Simulation summary

| Formula | Symmetry | Case | Theory | Remark | Result |
|---|---|---|---|---|---|
| Bi3SnGaZn | C2, #5 | - | HSE06 hybrid DFT | - | theoretical band-gap energy 0.00 eV |
| Zn7MgS4O4 | Cm, #8 | - | r2SCAN meta-GGA | - | cell volume per atom 15.4 Å³/atom |
| TaPt | Cmcm | - | r2SCAN meta-GGA | - | ΔHf -0.60 eV atom⁻¹ |
| D022 TaNi3 | I4/mmm | +2.4% biaxial strain in the (100) plane | HSE06 hybrid DFT | - | theoretical band-gap energy 0.00 eV |
| TiSn2Te6 | C2/m, #12 | - | r2SCAN+rVV10 | - | lowest q = 0 optical phonon frequency ν_opt (minus sign if imaginary) 28.42 cm^-1 |
| AsSBr | P-1, #2 | at 2 GPa | r2SCAN+D3(BJ) | doubtful: it relaxed to a cell whose proportions differ from the given one's by over 8% | lowest q = 0 optical phonon frequency ν_opt (minus sign if imaginary) 37.42 cm^-1 |
| SnGe4Se4Te | R3m, #160 | +0.75% biaxial strain in the (0001) plane | SevenNet-l3i5 (machine-learned potential) | without LO-TO splitting | ω_max(Γ) 194 cm^-1 |
| GaAl4Sb2N3 | C2 | - | DFT-LDA | doubtful: it includes the strain energy of another functional's geometry | ΔHf -0.62 eV atom⁻¹ |
| HfZnSiO5 | C2/c, #15 | - | DFT (PBEsol) | - | cell volume per atom 12.9 Å³/atom |
| Bi2O2S | P-3m1, #164 | - | DFT (PBEsol) | - | ΔHf -1.01 eV atom⁻¹ |
| ZnNb4GeC2 | P-6m2, #187 | on the lattice of Nb4AlGeC2 | r2SCAN meta-GGA | - | 300 K lattice-scattering resistivity in the basal plane 66.50 micro-ohm cm; c-axis electron-phonon resistivity at 300 K 127.9 micro-ohm cm; electron-phonon interaction constant lambda 0.827; mean free path le of conduction electrons at 300 K 2.962 nm |
| Cd5SSe3Te | R3m, #160 | +2.4% uniaxial strain along [11-20], other dimensions held | PET-MAD-S 1.6 (machine-learned potential) | - | E(ε) − E(0) 3.748 meV atom⁻¹; uniaxial stress (+ tensile, − compressive) 1.668 GPa |
| Cd3MgS4 | P3m1, #156 | - | DFT (PBEsol) | - | cell volume per atom 24.2 Å³/atom |
| La2PSe | P4/mmm, #123 | - | r2SCAN meta-GGA | - | ΔHf -2.10 eV atom⁻¹ |
| Ga2ZnPdLa | I-4m2, #119 | - | PET-OMat-S (machine-learned potential) | - | bulk modulus 81 GPa |
| Pb4CGe3 | P-4m2, #115 | - | rev-vdW-DF2 | without LO-TO splitting | ω_max(Γ) 354 cm^-1 |